Simulation summary

When B20 CoGe is calculated with Meep, on r²SCAN, the image contrast of the mask's dense lines is 92.4 % and the mask's best-focus shift between two pitches is 7.2 nm.

When AlTa4Se8 (F-43m) is calculated with Meep, on r²SCAN, the image contrast of the mask's dense lines is 94.4 % and the mask's best-focus shift between two pitches is 5.0 nm.